Calculated properties

| Compound | System | Method | Remark | Result |
|---|---|---|---|---|
| H-passivated Si(110) | reaction Si2H6(g) + H* → SiH3* + SiH4(g) (exchange with a surface group; the molecule's Si atom gives one of its own H atoms to the leaving group, and takes the surface's) at a surface Si atom, 1.25 nm² surface cell | transition-state theory on RPBE//r²SCAN+rVV10 | not checked against measurements | log10 of the rate of crossing the barrier in s⁻¹ (from the gas at 1 Torr, per free site, 400 °C) -11.4; log10 of the rate of crossing the barrier in s⁻¹ (from the gas at 1 Torr, per free site, 600 °C) -8.0; log10 of the rate of crossing the barrier in s⁻¹ (from the gas at 1 Torr, per free site, 800 °C) -5.8; log10 of the rate of crossing the barrier in s⁻¹ (from the gas at 1 Torr, per free site, 1000 °C) -4.3 |
| α-cristobalite SiO₂(101) surface with 4.9 single silanols/nm² | etch step (*O)2SiF2 + MeOH(g) → (*O)SiF2(OCH3) + *OH (MeOH breaking the Si-O back bond; once the site has reacted with 1 HF), 1.63 nm² surface cell | transition-state theory on r²SCAN+rVV10 | this method missed its lab check on barriers; a higher saddle may lie on the way | log10 of the rate of crossing the barrier in s⁻¹ (from the gas at 1 Torr, per free site, 250 °C) -2.7; log10 of the rate of crossing the barrier in s⁻¹ (from the gas at 1 Torr, per free site, 600 °C) -1.2; log10 of the rate constant of crossing the barrier in s⁻¹ (from the adsorbed state, 25 °C) -7.1; log10 of the rate constant of crossing the barrier in s⁻¹ (from the adsorbed state, 250 °C) 0.8; log10 of the rate constant of crossing the barrier in s⁻¹ (from the adsorbed state, 600 °C) 5.1 |